Calculated properties

With Meep, on r2SCAN, we obtain for NbGeAs in P4/nmm, No. 129 (gap: HSE06, wavelength: 365, period: 100, width: 30, height: 200) (remark: a lower bound) a wire-grid extinction ratio (ER) at λ = 365 nm of 66.7 dB.
With Meep, on r2SCAN, we obtain for Fe4Zn in Fmmm, No. 69 a wire-grid extinction ratio (ER) at λ = 365 nm of 30.4 dB and a WGP transmittance at 365 nm of 65 %.
With Meep, on r2SCAN, we obtain for Sc2NiGe in P21/m, No. 11 a wire-grid extinction ratio (ER) at λ = 365 nm of 23.8 dB and a WGP transmittance at 365 nm of 65 %.
With Meep, on r2SCAN, we obtain for ThHg2 in P63/mmc, No. 194 a wire-grid extinction ratio (ER) at λ = 365 nm of 26.3 dB and a WGP transmittance at 365 nm of 65 %.
Calculations on Hf2NiAl3 in R-3m, No. 166 with Meep, on r2SCAN yield a wire-grid extinction ratio (ER) at λ = 365 nm of 28.7 dB and a WGP transmittance at 365 nm of 65 %.
Calculations on Mg2Ni5B4 in C2/m, No. 12 with Meep, on r2SCAN yield a wire-grid extinction ratio (ER) at λ = 365 nm of 21.7 dB and a WGP transmittance at 365 nm of 64 %.
With Meep, on PBEsol, we obtain for La3Ni2Ge2 in Immm (gap: HSE06, wavelength: 365, period: 100, width: 30, height: 150) a wire-grid extinction ratio (ER) at λ = 365 nm of 24.4 dB and a WGP transmittance at 365 nm of 65 %.
Calculations on Na2Ga2Ge in Cmcm, No. 63 with Meep, on r2SCAN yield a wire-grid extinction ratio (ER) at λ = 365 nm of 25.0 dB and a WGP transmittance at 365 nm of 65 %.
With Meep, on r2SCAN, we obtain for Ag2HgSnTe4 in I-42m, No. 121 a wire-grid extinction ratio (ER) at λ = 365 nm of 24.3 dB and a WGP transmittance at 365 nm of 67 %.
With Meep, on r2SCAN+rVV10, we obtain for TaSe2 in P-6m2 a wire-grid extinction ratio (ER) at λ = 365 nm of 18.2 dB and a WGP transmittance at 365 nm of 72 %.
With Meep, on r2SCAN with the gap of HSE06, we obtain for Cd6SnO8 in Fm-3m a wire-grid extinction ratio (ER) at λ = 365 nm of 3.8 dB and a WGP transmittance at 365 nm of 87 %.
With Meep, on r2SCAN, we obtain for NbMoTe4 in P-6m2, No. 187 (gap: HSE06, wavelength: 365, period: 100, width: 30, height: 150) a wire-grid extinction ratio (ER) at λ = 365 nm of 36.5 dB and a WGP transmittance at 365 nm of 62 %.
With Meep, on r2SCAN+U with the gap of HSE06, we obtain for NaCuO2 in C2/m, No. 12 a wire-grid extinction ratio (ER) at λ = 365 nm of 2.8 dB and a WGP transmittance at 365 nm of 91 %.
With Meep, on r2SCAN, we obtain for Y4TlS2 in Cmcm a wire-grid extinction ratio (ER) at λ = 365 nm of 18.0 dB and a WGP transmittance at 365 nm of 64 %.
Calculations on CsHgIn6 in R-3m, No. 166 with Meep, on r2SCAN yield a wire-grid extinction ratio (ER) at λ = 365 nm of 26.0 dB and a WGP transmittance at 365 nm of 72 %.
Calculations on Hf3AlC2 MAX phase in P63/mmc (gap: HSE06, wavelength: 365, period: 100, width: 30, height: 150) with an index that was given by hand (remark: with an index that was given by hand) yield a wire-grid extinction ratio (ER) at λ = 365 nm of 30.3 dB, a n (film, λ = 365 nm) of 3.14 and an extinction coefficient κ of the film at a wavelength of 365 nm of 1.97.
Calculations on La2Te5 in Cmcm, No. 63 with Meep, on r2SCAN yield a wire-grid extinction ratio (ER) at λ = 365 nm of 21.7 dB and a WGP transmittance at 365 nm of 68 %.
Calculations on TiMnAs2 in P-3m1, No. 164 with Meep, on r2SCAN yield a wire-grid extinction ratio (ER) at λ = 365 nm of 28.6 dB and a WGP transmittance at 365 nm of 65 %.
Calculations on Ca2Co4Ge3P in P4mm, No. 99 (gap: HSE06, wavelength: 365, period: 100, width: 30, height: 150) with Meep, on PBEsol yield a wire-grid extinction ratio (ER) at λ = 365 nm of 25.1 dB and a WGP transmittance at 365 nm of 65 %.
Calculations on SmIn2Bi in P4/mmm with Meep, on r2SCAN yield a wire-grid extinction ratio (ER) at λ = 365 nm of 26.2 dB and a WGP transmittance at 365 nm of 70 %.
With Meep, on r2SCAN+U with the gap of HSE06, we obtain for K3V3O8 in P-3m1 a wire-grid extinction ratio (ER) at λ = 365 nm of 0.3 dB and a WGP transmittance at 365 nm of 96 %.
With Meep, on r2SCAN+U with the gap of HSE06, we obtain for CuMg2V2O8 in P21/c, No. 14 a wire-grid extinction ratio (ER) at λ = 365 nm of 0.0 dB and a WGP transmittance at 365 nm of 96 %.
With Meep, on r2SCAN+rVV10, we obtain for Ta3WS8 in Imm2 a wire-grid extinction ratio (ER) at λ = 365 nm of 21.1 dB and a WGP transmittance at 365 nm of 70 %.
Calculations on BiRuO5 in P1, No. 1 with Meep, on r2SCAN+rVV10 with the gap of HSE06 yield a wire-grid extinction ratio (ER) at λ = 365 nm of 11.7 dB and a WGP transmittance at 365 nm of 70 %.